Computed values

formula, space group, functional, polycrystalline shear modulus in the Voigt-Reuss-Hill approximation [GPa], polycrystalline Young's modulus (Hill) [GPa], elastic constant C11 [GPa], elastic constant C12 [GPa], elastic constant C13 [GPa], elastic constant C33 [GPa]
YCoC, P4_2/mmc, PET-OMat-S (machine-learned potential), 48.95, 131.9, 363.4, 54.81, 78.30, 190.1